An O atom (bonded to 1 Ga and 3 Zn at 1.82 to 2.07 Å) in non-crystalline In–Ga–Zn oxide with [In]:[Ga]:[Zn] = 1:3:6 (undefected host, quenched structure no. 6) was studied in LAK on r2SCAN geometries (remark: such values missed their lab check; a learned potential made the glass; the sign means little, as η is near 1), where its ¹⁷O quadrupole coupling C_Q (eQV_zz/h) equals -1.95 MHz.

An ordered alloy formed by replacing 1 out of every 16 Cu atoms with Te in Cu (copper) [Fm-3m, #225] (charge-neutral Cu15Te supercell (Im-3m) under uniaxial tensile stress along [110]) was studied in r2SCAN (remark: not checked against measurements; earlier instabilities weren't tested), where its ideal tensile strength (first maximum of the true stress) equals 3.65 GPa, its nominal tensile strain at the stress maximum equals 7.5 % and its Δσ_ideal/σ_ideal(pure host) equals -32.8 %.

Within r2SCAN on r2SCAN+rVV10 geometries, a Ta atom (in C12H29N3Ta; bonded to 3 N, and to 2 O of the surface) of the adsorbed product of the step O-H* + Ta(NtBu)(NEt2)3 → O-Ta(NtBu)(NEt2)2* + HNEt2 on amorphous HfO2 with 6.7 OH groups/nm² (adsorption density 0.84 nm⁻²) (remark: one small patch, and a learned potential made the glass; the product may have lower forms) is found to have a Q_Bader of Ta (ground state) of 2.53 e, a final-state partial charge on Ta from Bader analysis, including the charge of the core hole of 2.34 e and a number of electrons gained by the adsorbate on core-hole formation from Bader analysis, which overestimates the charge transfer of 0.25.

A C atom (in C6H7; bonded to H and 2 C, and to Al of the surface; one of 4 alike) of reacted Pt(MeCp)Me3 (split into C3H9Pt (on Al) and C6H7 (on Al)) on adsorbate-free Al(111) (adsorption density 0.91 nm⁻²) was studied in r2SCAN on r2SCAN+rVV10 geometries (remark: other products may be lower), where its Q_Bader of C (ground state) equals -0.23 e, its final-state partial charge on C from Bader analysis, including the charge of the core hole equals -1.33 e, its number of electrons gained by the adsorbate on core-hole formation from Bader analysis, which overestimates the charge transfer equals 0.57 and its CLS_max − CLS_min for C 1s over like atoms (initial state) equals 0.13 eV.

Within PBEsol at r2SCAN's lattice, the gallium–nitrogen complex (Ga_Zr–N_O) in monoclinic zirconium dioxide (charge +4, at a 3-fold site of O, C1 symmetry, local vibrational mode: the highest of 3, mainly a stretch of O-N) (remark: its lab check passed, but had no case like this; the structure may be metastable in r2SCAN) is found to have a harmonic wavenumber of 1420 cm-1.

2H-WSe2 (P63/mmc) with Br on 1% of the Se sites (3.2×10²⁰ cm⁻³) (bulk layered crystal, periodic array of neutral dopants, at the undoped r2SCAN+rVV10 lattice, no spin-orbit coupling) was studied in r2SCAN on r2SCAN+rVV10 geometries (remark: not checked against measurements), where its VBM shift upon doping, with host-core alignment equals -0.014 eV, its VBM spectral weight equals 99 %, its Br character of the VBM equals 0.1 %, its dopant-induced CB edge shift (host-core reference) equals -0.050 eV, its Bloch spectral weight of the CB edge equals 91 % and its atom-projected weight of Br at the conduction band edge EC equals 1.8 %.

Within rev-vdW-DF2, an antiparallel bilayer of boron phosphide on WS2 sliding from AbA Ba to AbA Cb stacking (stacking listed bottom to top, anions in uppercase, layers strained to a common in-plane lattice constant) (remark: not checked against measurements; this method probably binds layers somewhat too strongly) is found to have an interlayer binding energy (in AbA Cb stacking) of 22.44 meV/Å², a sliding barrier (out of AbA Cb stacking) of 28.16 meV per unit cell, a sliding barrier per area (out of AbA Cb stacking) of 3.195 meV/Å² and a sliding barrier (out of AbA Ba stacking) of 0.30 meV per unit cell.

the reaction SiFN(CH3)2* → SiN(CH3)2* + F* on Co/Si-terminated CoSi2(110) was studied in harmonic transition-state theory on rev-vdW-DF2 (remark: this method missed its lab check on barriers), where its log₁₀(k_−1/s⁻¹), reverse step, per site with θ = 1 for each reacting adsorbate, T = 300 °C equals 5.0.